Within TM, AuIn2SnBi (P3m1) is found to have a density of states N(E) averaged over approximately E$_{F}$ ± 0.2 eV of 0.484 states/eV per atom.

A Pb$_\text{In}$ center in InAuZr (F-43m) (substitution level 1/8) was studied in DFT-r2SCAN, where its calculated largest energy gap near the Fermi level equals 0.577 eV and its calculated energy separation between the highest filled and lowest empty states equals 0.000 eV.

The (010) facet of SnAuSbTe$_{3}$ (P2$_{1}$/m) (8.6 Å thin film) was studied in vdW-DF2, where its ionization energy equals 4.78 eV.

Within DFT-PBEsol, a V$_\text{Cu}^{0}$ center in Cu$_{2}$NbZr$_{3}$ (P4/mmm) (24-atom host supercell) is found to have a density of states N(E) averaged over approximately E$_{F}$ ± 0.4 eV of 1.162 states/eV per atom.

The (101) facet of Al$_{4}$Ir$_{5}$W (P4/mmm) (11.4 Å thin film) was studied in DFT-r2SCAN, where its work function φ equals 4.01 eV.

Within DFT-HSE06, Ga$_{3}$Zn$_{3}$Hf (R-3m) is found to have a density of states N(E) averaged over approximately E$_{F}$ ± 0.4 eV of 0.232 states/eV per atom, a shear modulus (VRH average) of 49.94 GPa, a Young's modulus (Voigt–Reuss–Hill average) of 124.4 GPa, an elastic stiffness constant C$_{11}$ of 183.1 GPa, an elastic stiffness constant C$_{12}$ of 52.88 GPa and an elastic stiffness constant C$_{13}$ of 30.27 GPa.

Within MVS, the (100) surface of AlB2P2As (I-4m2) (3.4 Å film) is found to have an ionization energy of 5.30 eV.

Within DFT-r2SCAN, the (101) surface of Hf2PdH2 (I4/mmm) (9.2 Å film) is found to have a surface formation energy of 1.98 J m⁻².

Within DFT-r2SCAN, SnCaSeO$_{6}$ (P312) is found to have a calculated E$_{gap}$ of 2.91 eV.

Within HISS, an Ir$_\text{Ti}^{0}$ center in Ir$_{2}$Nb$_{3}$Ti$_{3}$ (R32) (32-atom host supercell) is found to have a density of states N(E) averaged over approximately E$_{F}$ ± 0.4 eV of 0.531 states/eV per atom.

Within WC, a (101) film of Ti2Pd (about 12 Å thick, with Hf for the outermost Ti) is found to have a density of states N(E) averaged over approximately E$_{F}$ ± 0.2 eV of 0.887 states/eV per atom.

Within DFT (LDA), the (110) facet of BeSr$_{3}$N$_{2}$O (P4/mmm) (13.2 Å thin film) is found to have an electron affinity (EA) of 2.29 eV.